TASK gives As3MoPW (Cm) a density of electronic states g(E) within roughly 0.2 eV on either side of the Fermi level of 0.258 states/eV per atom. vdW-DF-C09 predicts that C2Ge3 (I-4m2) (at 4 GPa) has a density of electronic states g(E) within roughly 0.2 eV on either side of the Fermi level of 0.306 states/eV per atom. DFT (PBEsol) gives antiperovskite InLa3N (Pm-3m) (+4.5% biaxial strain in the (001) plane, other dimensions held) a density of electronic states g(E) within roughly 0.2 eV on either side of the Fermi level of 0.545 states/eV per atom, a strain energy per atom of 50.91 meV/atom and a mean in-plane stress (negative in compression) of 6.302 GPa. BEEF-vdW predicts that I3OSb (C2/m) has a density of electronic states g(E) within roughly 0.2 eV on either side of the Fermi level of 0.510 states/eV per atom. DFT (r2SCAN) gives HfMo2Se4Te2 (Cm) a density of electronic states g(E) within roughly 0.2 eV on either side of the Fermi level of 0.439 states/eV per atom. DFT (r2SCAN) gives Al3NbRu2 (P4/mmm) a density of electronic states g(E) within roughly 0.2 eV on either side of the Fermi level of 0.665 states/eV per atom, a Voigt–Reuss–Hill shear modulus of 107.5 GPa, a Young's modulus (Voigt–Reuss–Hill average) of 271.1 GPa, a C11 of 337.0 GPa, a C12 of 102.2 GPa and a C13 of 139.1 GPa. DFT (PBEsol) predicts that CHfInNb (P-3m1) has a density of electronic states g(E) within roughly 0.2 eV on either side of the Fermi level of 0.293 states/eV per atom, a Voigt–Reuss–Hill shear modulus of 105.6 GPa, a Young's modulus (Voigt–Reuss–Hill average) of 258.5 GPa, a C11 of 307.7 GPa, a C12 of 79.44 GPa and a C13 of 89.51 GPa. DFT (PBEsol) predicts that LaNiSn (P-62m) has a density of electronic states g(E) within roughly 0.2 eV on either side of the Fermi level of 0.349 states/eV per atom. HSE12s predicts that BaGe2Y (Cmcm) has a density of electronic states g(E) within roughly 0.2 eV on either side of the Fermi level of 0.666 states/eV per atom. DFT-LDA gives Co3FeNi2Pt2 (P-4m2) (at 4 GPa) a density of electronic states g(E) within roughly 0.2 eV on either side of the Fermi level of 1.053 states/eV per atom, a spin polarization ratio near the Fermi energy of -47.74 % and a highest spin moment of any atom of 2.689 μ_B. DFT (PBEsol) predicts that Mg2Pd3Sc (P4/mmm) has a density of electronic states g(E) within roughly 0.2 eV on either side of the Fermi level of 0.468 states/eV per atom and a C44 of 51.88 GPa. rMS-RPBEl gives A15 GeV3 a density of electronic states g(E) within roughly 0.2 eV on either side of the Fermi level of 1.461 states/eV per atom. HISS predicts that AgAu4Sn (Cmmm) (remark: doubtful: the k-mesh, or the interpolation on it, may be too coarse) has a density of electronic states g(E) within roughly 0.2 eV on either side of the Fermi level of 0.220 states/eV per atom. r2SCAN-L gives TaNbW6 (P4/mmm) (+2% biaxial strain in the (001) plane) (remark: doubtful: the k-mesh, or the interpolation on it, may be too coarse) a density of electronic states g(E) within roughly 0.2 eV on either side of the Fermi level of 0.381 states/eV per atom. mBEEF predicts that C3Si6Sn (R3m) has a density of electronic states g(E) within roughly 0.2 eV on either side of the Fermi level of 0.161 states/eV per atom. r2SCAN+rVV10 predicts that RuAl3 (P63/mmc) (+2% biaxial strain in the (11-20) plane) (remark: doubtful: the average over energy may be far from the value at the Fermi level itself, and can even change the other way) has a density of electronic states g(E) within roughly 0.2 eV on either side of the Fermi level of 0.240 states/eV per atom.